Q: What does DFT-PBEsol give for LiCaPb2 (F-43m, no. 216) (on the lattice of LiCaIn2)?
A: The lowest zone-center optical phonon frequency (negative if imaginary) is 91.56 cm^-1.

Q: What does PET-MAD-S 1.6 (machine-learned potential) give for ordered In0.5Ga0.5N (P3m1, no. 156) (+1.5% uniaxial strain along [1-100])?
A: The lowest zone-center optical phonon frequency (negative if imaginary) is 111.4 cm^-1.